{"compound": "SrCeGe₂O₇", "space_group": "C2", "method": "r²SCAN with spin–orbit coupling", "valence-band spin splitting Δ_v [meV]": 13, "conduction band spin-splitting energy [meV]": 24}